Calculated properties

We ran DFT (LDA) on wurtzite Al$_{0.67}$Sc$_{0.33}$N doped with 8.33% Y on the cation sites ((0001) film, biaxial strain ε = -3%, one Al$_{28}$Sc$_{16}$Y$_{4}$N$_{48}$ quasirandom cell, no domain walls) (remark: not checked against measurements) and found that its stiffness matrix element C11 is 285 GPa, its stiffness matrix element C12 is 164 GPa, its stiffness matrix element C13 is 136 GPa, its stiffness matrix element C33 is 243 GPa and its stiffness matrix element C44 is 70 GPa.

When an O atom (bonded to 1 Ga and 2 Zn; to 2 Ga and 2 Zn without the defect; 1.91 Å from the defect) at an O vacancy (charge +2; the missing O was bonded to 1 In, 1 Ga and 2 Zn; nearest metals Zn at 1.9 Å, Ga at 2.1 Å, Zn at 2.5 Å, In at 3.0 Å and Ga at 3.1 Å) in amorphous InGaZnO$_{4}$ is calculated with DFT-r2SCAN (remark: not checked against measurements; a learned potential made the glass; without the cell's charged background, about 0.2 eV higher per unit of positive charge; with the core hole its sign may differ), the O 1s binding energy shift in the initial-state approximation, relative to the O mean in the pristine film is -0.24 eV and the initial-state chemical shift of the O 1s XPS binding energy from the same atom's defect-free value is -0.07 eV.

When HCOOH on the (0001) surface of θ-TaN with a full NH layer in the positions of the next N (adsorbed without dissociation, 1.12/nm²) is calculated with r²SCAN+rVV10 (remark: not checked against measurements; an idealized termination), the binding energy to the surface (negative if bound) is -0.54 eV.

When a Si dangling bond with three Si back-bonds in the near-interface region of Si(001) covered by Si$_{2}$N$_{2}$O (1.0 Å into the Si from interface 2, total charge +1, reaction: Si-H + H on an anion → bare Si + H2) is calculated with HISS (remark: one path at one site in one model; the H2 is bound to the site; the same calculation in HSE06 missed its lab check), the energy of the initial state with respect to a lone neutral dangling bond, a free H$_{2}$ molecule and a hole at the Si VBM is -0.71 eV, the energy of the activated complex (ref. neutral DB alone, H$_{2}$(g) and one hole at the Si VB edge) is 0.23 eV and the final-state energy relative to the isolated neutral dangling bond, gas-phase H$_{2}$ and a hole at the Si VBM is -0.01 eV.

We ran DFT-r2SCAN on a calcium atom occupying a germanium lattice site in zinc-blende GeSi (F$\bar{4}$3m, no. 216) (ordered structure, charge state -2, off-center Ca) and found that its off-center displacement of Ca is 0.97 Å.

We ran DFT-r2SCAN on S substituting for Co at the Σ3 (112)[1$\bar{1}$0] symmetric tilt boundary in fluorite CoSi$_{2}$ (lowest-energy site, one solute atom per 1.04 nm²) and found that its nearest Co neighbor distance of the S solute is 2.22 Å, its nearest Si neighbor distance of the S solute is 2.37 Å, its atoms-in-molecules (AIM) charge of the S solute atom is -1.37 e and its Voronoi volume of the S solute is 12.9 Å^3.

We ran ωB97M-V//ωB97X-D3(BJ) on the gas-phase dissociation MoOFCl⁻ → MoOCl⁻ + F (remark: not checked against measurements; a ground state's spin is unsure) and found that its E$_{diss}$ at 0 K is 6.08 eV.

We ran DFT-HSE06 on the zinc–vacancy pair moving on the gallium sublattice in monoclinic gallium(III) oxide (path: the lowest for long-range travel along one line, charge -4) (remark: the pair may not be bound; not checked against measurements) and found that its migration energy barrier is 2.16 eV.

We ran rev-vdW-DF2 on a 3-atom Mo cluster on monolayer MoS2 (unreacted with the surface) (remark: the same calculation in r2SCAN+rVV10 missed its lab check; the flat form isn't level) and found that its energy of the heaped or upright form less the flat-lying form is 0.14 eV.

We ran r²SCAN+rVV10 on the reaction O-H* + Mo(PhEt)2 → O-Mo(PhEt)(PhEt·H)* (Mo(PhEt)2 = bis(ethylbenzene)molybdenum) at a full inhibitor layer of (dimethylamino)trimethylsilane (bound by SiMe3(NMe2) + H* → SiC3H9* + C2H7N; 2.8 per nm²) on amorphous SiO$_{2}$ with 4.1×10¹⁴ OH/cm² (simulation cell cross-section 1.45 nm²) (remark: a spectator ligand has slipped on or left its metal; an unconfirmed saddle; one patch of a glass that a learned potential made; the slab has a lower form) and found that its q$_{Bader}$ of the reacting O atom at the transition state is -1.45 e, its q$_{Bader}$ of the reacting H atom at the transition state is 0.13 e, its q$_{Bader}$ of the reacting Mo atom at the transition state is 1.26 e and its q$_{Bader}$ of the reacting C atom at the transition state is -0.13 e.

When Si–O bond cleavage in the silicon oxynitride cluster model Si(NH$_{2}$)$_{3}$-OSiH$_{3}$ by HF together with H$_{3}$O⁺ in aqueous solution (3 additional explicit water molecules, 1 M preassociated etchant, associative pathway) is calculated with PBE0-D3(BJ)/SMD//B3LYP-D4 (remark: this method missed its lab check; probably overstates the barrier, as another protonated group would leave first), the Gibbs free energy barrier at 25 °C (largest rise from the reactants or any preceding minimum, including off-path minima) is 100.7 kJ mol⁻¹ and the log₁₀(k$_{TST}$/s⁻¹) per bond (25 °C, [preassociated etchant] = 1 M) is -4.8.

When the Se–Sb pair (neutral atoms, isolated) (ΔE = E$_{pair}$ − ΣE_atom, lowest electronic state identified) is calculated with scalar-relativistic CCSD(T) (remark: not checked against measurements), the interatomic potential at 0.35 Å is 7012.1 eV, the interatomic potential at 0.8 Å is 524.5 eV, the interatomic potential at 0.9 Å is 320.3 eV, the interatomic potential at 1 Å is 200.2 eV, the interatomic potential at 1.1 Å is 128.8 eV and the interatomic potential at 1.2 Å is 84.46 eV.

We ran DFT-PBEsol on polar Pca2₁ ZrO$_{2}$ containing B on 12.5% of cation sites together with compensating O-site vacancies on 3.12% of O sites (fully relaxed, single Zr$_{28}$B$_{4}$O$_{62}$ SQS) (remark: not checked against measurements; the polar phase is strongly distorted) and found that its one third of the trace of the optical dielectric tensor is 5.08.

We ran transition-state theory on optB88-vdW//r²SCAN+rVV10 (no better than guessing on published processes) on the initial uptake of RuO4 after the inhibitor trimethoxy(propyl)silane (100 Pa; a full layer wherever it stays) on bare TiN(100) versus amorphous Si3N4 with 4.3 NH2 and 4.3 NH per nm² (precursor at 10 Pa) (remark: r2SCAN+rVV10 missed its lab check on sticking probabilities; first steps on ideal surfaces, not a film's selectivity; one patch of a glass that a learned potential made; the slab has a lower form; this approach missed its lab check on selectivity) and found that its base-10 logarithm of the TiN(100)-to-Si$_{3}$N$_{4}$ uptake rate ratio at 150 °C is 7.9 and its base-10 logarithm of the TiN(100)-to-Si$_{3}$N$_{4}$ uptake rate ratio at 250 °C is 7.3.

We ran ωB97M-V//ωB97X-D3(BJ) on the gas-phase dissociative ionization e⁻ + AsFCl2 → AsCl2 + F⁺ + 2 e⁻ (remark: not checked against measurements) and found that its thermochemical reaction threshold ΔE(0 K) is 21.94 eV.

We ran r²SCAN on r²SCAN+rVV10 geometries on the reaction Ta-O + NH3 → Ta-NH2 + H-O of one molecule with one Ta-O bond in a-Ta$_{2}$O$_{5}$ (single typical site: bond length 2.13 Å, Ta under attack with 6 O neighbors, departing O with 3 Ta neighbors and angles to the bond of 98° and 147°) (remark: not checked against measurements; a learned potential made the glass; the search is unsure in glasses with a metal) and found that its pre-reactive complex energy relative to the separated reactants (free molecule and empty glass) is 0.44 eV.